First-principles data

According to SevenNet-0 (machine-learned potential), L12 CrPd3 [Pm-3m] (+4.5% shear strain between [110] and [001]) (remark: not the ground state) has a frequency of the lowest Γ-point optical mode (negative values denote imaginary frequencies) of 61.13 cm-1.